r2SCAN run on Tm2BeSi3 (space group Fmmm) finished: formation energy = -0.7 eV atom⁻¹
r2SCAN run on Mn2Co4GeSi (space group P4/mmm) finished: formation energy = -0.4 eV atom⁻¹
r2SCAN+U run on Cs2NiFeO4 (space group P-1) finished: formation energy = -1.5 eV atom⁻¹
r2SCAN run on BaSrGa2Se5 (space group P2_1/c) finished: formation energy = -1.5 eV atom⁻¹
r2SCAN run on BaZnTi2N4 (space group P2_13) finished: formation energy = -1.3 eV atom⁻¹
r2SCAN run on Co5Ge3 (space group C2/c) finished: formation energy = 0.0 eV atom⁻¹
r2SCAN+rVV10 run on Ag3GaI4 (space group P1) finished: formation energy = -0.3 eV atom⁻¹
r2SCAN run on alpha-strontium phosphate finished: formation energy = -3.2 eV atom⁻¹; vs experiment: formation enthalpy -985.4 kcal/mol (298 K)
r2SCAN+rVV10 run on Sc2GeSe5 (space group Pmm2) finished: formation energy = -1.3 eV atom⁻¹
r2SCAN run on AgAl3O5 (space group P-1) finished: formation energy = -2.8 eV atom⁻¹
r2SCAN+rVV10 run on SrAg2F4 (space group R-3m) finished: formation energy = -2.4 eV atom⁻¹
r2SCAN+rVV10 run on Mg3NiSb (space group P21/m) finished: formation energy = -0.2 eV atom⁻¹
r2SCAN+U run on Ni9O10 (space group P-1) finished: formation energy = -1.1 eV atom⁻¹
r2SCAN+U run on AlV3O6 (space group Ia-3) finished: formation energy = -2.7 eV atom⁻¹
r2SCAN+rVV10 run on PtCd (space group P2_13) finished: formation energy = -0.3 eV atom⁻¹
r2SCAN+rVV10 run on NaLiHgGe (space group P21/m) finished: formation energy = -0.2 eV atom⁻¹
r2SCAN run on VBO4 (space group I4_1/amd) finished: formation energy = -2.3 eV atom⁻¹
r2SCAN run on Hf2Mn2AlC3 (space group P6_3/mmc) finished: formation energy = -0.5 eV atom⁻¹
r2SCAN+rVV10 run on Ti2CO2 (space group C2/c) finished: formation energy = -2.2 eV atom⁻¹
r2SCAN+rVV10 run on Fe2RuPdP4 (space group Pm) finished: formation energy = -0.5 eV atom⁻¹
r2SCAN+rVV10 run on Tl2Cd3Te4 (space group Pm), NM calculation finished: formation energy = -0.4 eV atom⁻¹
r2SCAN run on CaAs2Se4 (space group P2_1/c) finished: formation energy = -0.7 eV atom⁻¹
r2SCAN run on La2TiAu4O2 (space group P21/m) finished: formation energy = -1.7 eV atom⁻¹
r2SCAN run on Ti3V2Co2B12 (space group Immm) finished: formation energy = -0.8 eV atom⁻¹